Computed values

crystal; symmetry; case; method; remark; result; measured
AlNaTe2(100) surface; No. 33; against: water; band alignment in G0W0 (on r2SCAN's bands); -; "IP (G0W0) 7.02 eV; G0W0 electron affinity 3.28 eV; G0W0 driving force for photocatalytic hydrogen evolution at pH 7 0.75 eV; hole driving force for water oxidation (G0W0, pH 7) 1.76 eV; G₀W₀ minimum band-edge margin for overall water splitting at neutral pH on the lowest-energy surface 0.75 eV"; -
V17S32; No. 12; -; DFT (PBEsol); -; E_form -1.0 eV/atom; -
Th25LaBa5P32; No. 156; -; DFT (r2SCAN); -; E_form -1.6 eV/atom; -
GaSr10Ge5(112) surface; No. 97; -; DFT (r2SCAN); -; surface energy γ 0.6 J/m^2; -
TlW6V; No. 129; -; DFT (r2SCAN); -; net spin moment 0.0 Bohr magnetons per atom; -
Ir3Pb3O11; No. 201; -; DFT (r2SCAN); -; E_form -1.0 eV/atom; -
BiMg2KTe; No. 62; -; HSE06+D3; -; calculated Eg 1.5 eV; -
ZrAgRbSeS2; No. 62; -; DFT (r2SCAN); -; net spin moment 0.0 Bohr magnetons per atom; -
Ta8RbC4Se8; No. 164; -; DFT (r2SCAN); -; bulk modulus B 44 GPa; -
L12 Pd3La(111) surface; No. 221; sites: 1; RPA, on RPBE's structures; -; "E_ads(H) from the RPA -0.73 eV; ΔE_ads of CO at the RPA level -1.12 eV; RPA relative adsorption energy Ead(H) − Ead(CO) 0.39 eV"; -
TeO3; Cmcm; -; r2SCAN for the defects, against the other code's G0W0 band edges; -; "p-type doping limit above the G0W0 VBM 1.62 eV; n-type dopability limit EC − EF (EC from one-shot GW) -1.97 eV"; -
2H-NbTe2; -; -; rev-vdW-DF2; -; E_form -0.4 eV/atom; -
MoB2; R-3m; -; DFT (r2SCAN); -; "density ρ 6.82 g/cm³; decomposition energy ΔEd (compound minus competing phases) 108 meV per atom; cohesive energy per atom 6.35 eV/atom; DOS at EF 0.13 per eV per atom"; "MoB2 (AlB2 type, P6/mmm): density 7780 kg/m³; MoB2 (hexagonal, P6/mmm): cohesive energy 6.55 eV per atom (atomization energy from thermochemical data at 298 K)"
TlLiSiO4; No. 62; -; DFT (r2SCAN); -; volume 12 Å3/atom; -
Sr3(AsO4)2; R-3m; -; r2SCAN+rVV10; -; "density ρ 5.04 g/cm³; decomposition energy ΔEd (compound minus competing phases) -174 meV per atom; cohesive energy per atom 5.26 eV/atom"; -
Ti2Al6La2Li6O19; No. 148; -; r2SCAN+U; -; net spin moment 0.0 Bohr magnetons per atom; -
Ca3Mg45N32; R3; -; r2SCANh; -; net spin moment 0.0 Bohr magnetons per atom; -
Ba4Mn3ThP8O32(100) surface; No. 12; -; r2SCAN+U; perhaps lowered by a distortion; surface energy γ 0.7 J/m^2; -
Cu2NdSr2O7; No. 139; -; DFT (r2SCAN); -; "density ρ 6.39 g/cm³; DOS at EF 0.165 per eV per atom"; -
TiZnNa2Se4; No. 121; -; r2SCAN+rVV10; -; "shear modulus G 14 GPa; elastic modulus (E) 36 GPa"; -
Ga4Cd2Cu5Na(111) surface; No. 127; -; DFT (r2SCAN); -; surface energy γ 0.9 J/m^2; -
B25C6N25; No. 1; -; the study of doping limits (r2SCAN+rVV10, against HSE06's band edges); -; "p-type Fermi-level pinning energy above the valence-band maximum -1.05 eV; n-type Fermi-level limit below EC -0.64 eV; larger of the n-type and p-type doping limits -0.64 eV"; -
Ir4GaAl3; P4/mmm; -; DFT (r2SCAN); -; volume 14 Å3/atom; -
Ta2LaKO7(110) surface; No. 91; -; DFT (PBEsol); -; ionization potential 5.4 eV; -